{"compound": "C8H16Cl2N2OPtS", "space_group": "P-1", "method": "r²SCAN", "r2SCAN gap without the coupling [eV]": 3.01}